Zn₆S₂Se₃Te (#156) by GGA-PBEsol → lattice constant a 3.972 Å, lattice constant c 19.50 Å, density 5.116 g/cm³, mean distance to the nearest neighbour 2.402 Å